Simulation summary

DFT-r2SCAN gives 121Sb Mössbauer spectroscopy of tetragonal LaCo2Sb2 in #129 a mean IS (vs. InSb) of 1.83 mm/s.
DFT-HSE06 gives triclinic C22H16Cl2CuN8O8 in #2 a computed smallest valence-to-conduction band separation at the same k-point of 3.31 eV.
DFT-HSE06 gives triclinic BiNiNbO5 in #2 a max. abs. magnetic moment per Ni atom (within atomic spheres) of 1.72 μ_B.
DFT-r2SCAN predicts that monoclinic Ti2V3Si4 in #14 has an intraband plasma frequency of 2.74 eV, a square root of the mean-square Fermi velocity of 2.99 ×10⁵ m/s, a ρ_0 × λ of 20.6 ×10⁻¹⁶ Ω m², a lowest Drude plasma frequency of 2.49 eV, a ħω_p (max) of 2.98 eV and a ρ_0λ along the best axis of 17.9 ×10⁻¹⁶ Ω m².